Computed values

hydroxylated (101) face of α-cristobalite SiO$_{2}$ with 4.9 OH nm⁻² present as single silanols, band of the symmetric C-H stretch of CH3 bonded to N (2 modes per cell) at the reacting site after the step O-SiMe3* + Sn(NMe2)4 → O-Sn(NMe2)3* + SiMe3(NMe2) (earlier: SiMe3(NMe2) binds at O-H and loses NMe2 as HNMe2), 1.6 nm² cell by r2SCAN+rVV10 (remark: such values missed their lab check in r2SCAN+rVV10; the product may have lower forms) => harmonic vibrational frequency of the band's lowest mode 2963 cm-1, highest harmonic frequency in the band 2973 cm-1